DFT results

Calculations on interstitial Ar in Zn2SnO4 (P4122) with r²SCAN (remark: the guest may have taken a host atom's site; this charge state isn't settled) yield a Bader charge of the Ar atom (defect charge +3) of 0.00 e.